r2SCAN+rVV10 gives an Alᵢ center in arsenic(III) selenide [C2/m] a shortest Al–Se bond length, q = +3 of 2.54 Å and a shortest Al–Se bond length, q = +1 of 2.37 Å.